First-principles data

With ωB97M-V/C-PCM//B3LYP-D4 with no outer waters, we obtain for the aqueous speciation reaction [RuO(OH)4] + C3H4O4 = [RuO2(C3H3O4)(OH)(H2O)] + H2O (ligand, in any protonation state: malonate) (remark: not checked against measurements, and ωB97M-V/SMD's mean absolute error on binding constants is 9.3 log units) a log_10 K (25 °C) of -3.1. Calculations on the aqueous speciation reaction [Ti(OH)4(H2O)2] + NH3 = [Ti(NH3)(OH)4(H2O)] + H2O with r2SCAN-D4/SMD//B3LYP-D4 with 12 explicit outer waters (remark: not checked against measurements, and ωB97M-V/SMD's mean absolute error on binding constants is 2.5 log units; a structure keeps a stray imaginary mode) yield a log_10 K (25 °C) of 3.6. With r2SCAN-D4/SMD//B3LYP-D4 with 12 explicit outer waters, we obtain for the reaction [As(C3H2O4)(OH)4]⁻(aq) + C3H4O4(aq) ⇌ [As(C3H3O4)2(OH)4]⁻(aq) (ligand, in any protonation state: malonate) (remark: not checked against measurements, and ωB97M-V/SMD's mean absolute error on binding constants is 2.5 log units) a log_10 K (25 °C) of -1.5. Calculations on the conversion of [TaO(OH)4(H2O)]⁻ by C6H5NO2 into [TaO(C6H4NO2)(OH)3]⁻ plus 2 H2O in aqueous solution (ligand, in any protonation state: picolinate) with r2SCAN-D4/SMD//B3LYP-D4 with no outer waters (remark: not checked against measurements, and ωB97M-V/SMD's mean absolute error on binding constants is 9.3 log units) yield a log_10 K (25 °C) of 7.7. Calculations on the aqueous equilibrium [WO2(C2H3O2)(OH)2(H2O)]⁻ + C2H4O2 ⇌ [WO2(C2H3O2)2(OH)(H2O)]⁻ + H2O (ligand, in any protonation state: acetate) with ωB97M-V/SMD//B3LYP-D4 with no outer waters (remark: not checked against measurements, and ωB97M-V/SMD's mean absolute error on binding constants is 9.3 log units) yield a log_10 K (25 °C) of -1.3 and a ΔG°_rxn(25 °C) of 7.4 kJ mol⁻¹. Calculations on the substitution step from [SiO(OH)3]⁻ to [SiO(C6H5O)(OH)2]⁻ in water (C6H6O consumed, H2O released) (ligand, in any protonation state: phenolate) with DLPNO-CCSD(T)/CBS//B3LYP-D4 plus ωB97M-V/SMD solvation with no outer waters (remark: not checked against measurements, and ωB97M-V/SMD's mean absolute error on binding constants is 9.3 log units) yield a log_10 K (25 °C) of -2.5. Calculations on the aqueous equilibrium [Hf(OH)6]²⁻ + C7H6O3 ⇌ [Hf(C7H4O3)(OH)4]²⁻ + 2 H2O (ligand, in any protonation state: salicylate) with r2SCAN-D4/SMD//B3LYP-D4 with no outer waters (remark: not checked against measurements, and ωB97M-V/SMD's mean absolute error on binding constants is 9.3 log units) yield a log_10 K (25 °C) of 15.0. Calculations on the aqueous equilibrium [Hf(C6H4O2)(OH)4]²⁻ + C6H6O2 ⇌ [Hf(C6H4O2)2(OH)2]²⁻ + 2 H2O (ligand, in any protonation state: catecholate) with ωB97M-V/SMD//B3LYP-D4 with no outer waters (remark: not checked against measurements, and ωB97M-V/SMD's mean absolute error on binding constants is 9.3 log units) yield a log_10 K (25 °C) of 9.4 and a ΔG°_rxn(25 °C) of -53.4 kJ mol⁻¹. Calculations on the aqueous equilibrium [Sb(C2H4NO2)(OH)2(H2O)] + C2H5NO2 ⇌ [Sb(C2H4NO2)2(OH)(H2O)] + H2O (ligand, in any protonation state: glycinate) with r2SCAN-D4/SMD//B3LYP-D4 with 12 explicit outer waters (remark: not checked against measurements, and ωB97M-V/SMD's mean absolute error on binding constants is 2.5 log units; a species may have a lower form) yield a log_10 K (25 °C) of 2.4. With r2SCAN-D4/SMD//B3LYP-D4 with no outer waters, we obtain for the aqueous speciation reaction [ReO3(OH)(H2O)] + C6H6O2 = [ReO3(C6H5O2)(H2O)] + H2O (ligand, in any protonation state: catecholate) (remark: not checked against measurements, and ωB97M-V/SMD's mean absolute error on binding constants is 9.3 log units) a log_10 K (25 °C) of -1.1. With r2SCAN-D4/SMD//B3LYP-D4 with no outer waters, we obtain for the aqueous equilibrium [TaO(OH)4(H2O)]⁻ + C2H4O3 ⇌ [Ta(C2H2O3)(OH)4]⁻ + 2 H2O (ligand, in any protonation state: glycolate) (remark: not checked against measurements, and ωB97M-V/SMD's mean absolute error on binding constants is 9.3 log units) a log_10 K (25 °C) of 12.0. With PBE0-D3(BJ)/SMD//B3LYP-D4 with 12 explicit outer waters, we obtain for the aqueous speciation reaction [As(H3SiO4)(OH)2] + H4SiO4 = [As(H3SiO4)2(OH)] + H2O (ligand, in any protonation state: silicate) (remark: not checked against measurements, and ωB97M-V/SMD's mean absolute error on binding constants is 2.5 log units) a log_10 K (25 °C) of -2.7. With ωB97M-V/SMD//B3LYP-D4 with 12 explicit outer waters plus a DLPNO-CCSD(T) correction found without them, we obtain for the aqueous equilibrium [CrO2(OH)2] + C2H5NO2 ⇌ [CrO3(C2H5NO2)] + H2O (ligand, in any protonation state: glycinate) (remark: not checked against measurements, and ωB97M-V/SMD's mean absolute error on binding constants is 2.5 log units; a large T1 diagnostic; a species often fell apart among outer waters) a log_10 K (25 °C) of 9.2. Calculations on the aqueous speciation reaction [WO(OH)3(H2O)2] + H4SiO4 = [WO(H3SiO4)(OH)2(H2O)2] + H2O (ligand, in any protonation state: silicate) with ωB97M-V/SMD//B3LYP-D4 with no outer waters (remark: not checked against measurements, and ωB97M-V/SMD's mean absolute error on binding constants is 9.3 log units) yield a log_10 K (25 °C) of 1.7 and a ΔG°_rxn(25 °C) of -9.5 kJ mol⁻¹. With PBE0-D3(BJ)/SMD//B3LYP-D4 with 12 explicit outer waters, we obtain for the reaction [TaO(OH)3(H2O)2] + C6H9NO6 ⇌ [Ta(C6H6NO6)(OH)2(H2O)] + 3 H2O in aqueous solution (ligand, in any protonation state: nitrilotriacetate) (remark: not checked against measurements, and ωB97M-V/SMD's mean absolute error on binding constants is 2.5 log units; a structure keeps a stray imaginary mode) a log_10 K (25 °C) of 11.5.